Simulation summary

GeSeH2 (space group Cm), on the lattice of GeSH2; DFT-HSE06; calculated lowest direct bandgap: 3.341 eV